Computed values

With HSE06 hybrid DFT, we obtain for the rocksalt barium sulfide(110) surface (6.7 Å film) a computed minimum direct band gap of 2.019 eV. In experiments on bulk BaS (NaCl type, Fm-3m), the smallest direct gap is 3.94 eV (single crystal, 2 K, direct gap at X point).